Computed values

| Crystal | Symmetry | Case | Method | Remark | E_form [eV per atom] |
|---|---|---|---|---|---|
| Fe11ReY | Imm2 | - | DFT (PBE) | - | -0.02 |
| Br3Cr | - | 2D slab | DFT-LDA | - | -1.10 |
| Mg2SSe | P-4m2 | - | r2SCAN+D3(BJ)-ATM | - | -1.58 |
| AgCo4Cu3 | I4/mmm | - | DFT-LDA | doubtful: it includes the strain energy of another functional's geometry | 0.32 |
| Ba3SeTe2 | P-6m2 | P-6m2 order with 19% unlike pairs | PET-OMat-S (machine-learned potential) | - | -1.83 |
| CGeSi8 | Imm2 | - | DFT (PBE) | - | 0.18 |
| PdSi2Ti | Pmc2_1 | - | PET-OMat-S (machine-learned potential) | - | -0.49 |
| Sc5Cr2C7 | Cmmm | - | DFT (PBE) | - | -0.43 |
| GeO7Sc2Sn | Cm | - | DFT (PBE) | - | -2.46 |
| GaSbSe2Te | R3m | - | optB88-vdW | - | -0.25 |
| CaNTe3 | R-3 | - | DFT-LDA | doubtful: it includes the strain energy of another functional's geometry | -0.22 |
| AlN2P | P3m1 | - | rev-vdW-DF2 | - | -0.25 |
| Cu4GaIn3O8 | P2/m | - | DFT (PBEsol) | - | -1.22 |
| H2PbRu2As2O10 | C2/m | - | LAK | not the ground state; doubtful: it includes the strain energy of another functional's geometry | -1.35 |
| PtS4Zr | P2/m | - | DFT-LDA | doubtful: it includes the strain energy of another functional's geometry | -0.96 |
| Ag3Bi | Pm-3m | - | DFT (r2SCAN) | doubtful: it includes the strain energy of another functional's geometry | 0.14 |